DFT results

[MACE-MPA-0 (machine-learned potential)] TlKIn2O2 in Cm (remark: without LO-TO splitting): ω_max(Γ) = 350 cm^-1
[SevenNet-l3i5 (machine-learned potential)] Mo5Al2C3 in R-3m (remark: without LO-TO splitting): ω_max(Γ) = 567 cm^-1
[rigid-ion Morse (force field)] MgSc2SnO6 in R3 (remark: without LO-TO splitting): ω_max(Γ) = 757 cm^-1
[GGA-PBEsol] V3Cr3Ge2 in R32 (remark: without LO-TO splitting): ω_max(Γ) = 322 cm^-1
[GFN1-xTB (tight binding)] Al5As4P in I-4 (remark: without LO-TO splitting): ω_max(Γ) = 400 cm^-1
[PET-OMat-S+D3(BJ) (machine-learned potential)] ScIn3Se4Te2 in Cm (remark: without LO-TO splitting): ω_max(Γ) = 237 cm^-1
[PET-OMAD-S (machine-learned potential)] Sr2Ca2Sb2S in I4/mmm (remark: without LO-TO splitting): ω_max(Γ) = 415 cm^-1
[r²SCAN+D3(BJ)] C48H20Cl4 in P-1, pressurized to 4 GPa (remark: without LO-TO splitting): ω_max(Γ) = 3327 cm^-1
[PET-OMat-S (machine-learned potential)] MgY2Ni4Si3 in P-4m2 (remark: without LO-TO splitting): ω_max(Γ) = 363 cm^-1
[MACE-MPA-0 (machine-learned potential)] WCu3Ni4 in I4/mmm (remark: without LO-TO splitting): ω_max(Γ) = 249 cm^-1
[PET-OMat-S (machine-learned potential)] MnCo2Al4 in R-3m (remark: without LO-TO splitting): ω_max(Γ) = 376 cm^-1
[GGA-PBEsol] Mg3Pd4In2 in P-3m1 (remark: without LO-TO splitting): ω_max(Γ) = 283 cm^-1
[rVV10] Bi4As2S3 in P-3m1 (remark: without LO-TO splitting): ω_max(Γ) = 227 cm^-1
[GGA-PBEsol] Sc2YS in R-3m (remark: without LO-TO splitting): ω_max(Γ) = 341 cm^-1
[PET-OMat-S (machine-learned potential)] RuMo2SiN2 in P4mm (remark: without LO-TO splitting): ω_max(Γ) = 524 cm^-1
[SevenNet-0 (machine-learned potential)] ScMnIr4 in F-43m (remark: not the ground state; without LO-TO splitting): ω_max(Γ) = 277 cm^-1
[PET-OMat-S (machine-learned potential)] Cs4Hg2AsSb in Amm2 (remark: without LO-TO splitting): ω_max(Γ) = 151 cm^-1
[MACE-MPA-0 (machine-learned potential)] SrZn5P4 in P-3m1 (remark: without LO-TO splitting): ω_max(Γ) = 272 cm^-1
[MACE-MPA-0 (machine-learned potential)] TaNbMo2 in Pmmm, -3% biaxial strain in the (010) plane, other dimensions held (remark: without LO-TO splitting): ω_max(Γ) = 276 cm^-1
[SevenNet-0 (machine-learned potential)] BaZrN2 in R-3m (remark: without LO-TO splitting): ω_max(Γ) = 604 cm^-1
[GGA-PBEsol] Ta4V5 in I4/mmm (remark: without LO-TO splitting): ω_max(Γ) = 252 cm^-1
[MACE-MPA-0 (machine-learned potential)] PbSi4O9 in C2 (remark: without LO-TO splitting): ω_max(Γ) = 1010 cm^-1
[GGA-PBEsol] InB4N5 in I-4 (remark: without LO-TO splitting): ω_max(Γ) = 1003 cm^-1
[PET-OMat-S (machine-learned potential)] CsSnSbBr6 in P312 (remark: without LO-TO splitting): ω_max(Γ) = 162 cm^-1